Task: estimate the r2SCAN result for the (010) surface of V5Ru6Zn in Cmmm (12.6 Å film).
Answer: DOS near EF (about ±0.2 eV) 0.814 states/eV per atom

Task: estimate the r2SCAN+SOC result for a (112̄0)-oriented surface of YAuSi in P6̄m2 (8.5 Å thick film).
Answer: workfunction 4.0 eV

Q: What does TM give for the (10-11) surface of Li2BaCd2Ge2 in R-3m (11.7 Å film)?
A: The DOS near EF (about ±0.2 eV) is 0.224 states/eV per atom.

Task: estimate the LDA result for BaNiSnGe₂ in I4mm.
Answer: DOS near EF (about ±0.2 eV) 0.400 states/eV per atom

Q: What does r2SCAN give for LiMgWPd9 in I4/mmm?
A: The DOS near EF (about ±0.4 eV) is 0.713 states/eV per atom and the mixing energy relative to Mg₂WPd₉ and Li₂WPd₉ in the P4/mmm structure is 3.879 meV atom⁻¹.

Q: What does MACE-MPA-0+D3(BJ) (machine-learned potential) give for a (010)-oriented surface of K₂PbSn₂Se₄ in C2/m (4.2 Å thick film)?
A: The surface energy per unit area is 0.4 J/m2.

Task: estimate the rev-vdW-DF2 result for Sc₂SbBi in Pbcm (remark: doubtful: it includes the strain energy of another functional's geometry).
Answer: formation enthalpy -0.9 eV/atom

Task: estimate the r2SCAN result for Ca₃Ni₇Zn₂ in C2/m.
Answer: DOS near EF (about ±0.4 eV) 0.728 states/eV per atom

Task: estimate the optB88-vdW result for the neutral Hᵢ defect in Sr₄SnO₆ in R3̄c (44-atom simulation cell, with respect to the elemental phases) (remark: doubtful: it includes the strain energy of another functional's geometry).
Answer: energy of formation 1.9 eV

Task: estimate the r2SCAN result for a (010)-oriented surface of AgMnO₂ in C2/m (8.6 Å thick film) (remark: not the ground state).
Answer: E_vac − E_CBM 3.8 eV

Task: estimate the PET-OMAD-S (machine-learned potential) result for TaW₅Pt₂ in P4̄m2.
Answer: arithmetic mean of the Voigt and Reuss shear moduli 93.78 GPa, Young's modulus (Voigt–Reuss–Hill average) 253.6 GPa, highest Γ-point phonon frequency of the simulation cell 255.1 cm⁻¹, mixing energy relative to W₃Pt and Ta₃Pt in the Pm3̄n structure -2.751 meV atom⁻¹, Poisson's ratio (Hill) 0.352 and polycrystalline longitudinal sound velocity 4.572 km s⁻¹

Task: estimate the PET-OMat-S (machine-learned potential) result for a two-dimensional crystal of Zr₂WTiTe₈ in C2/m (1L nanosheet) (remark: doubtful: it includes the strain energy of another functional's geometry).
Answer: formation enthalpy -0.6 eV/atom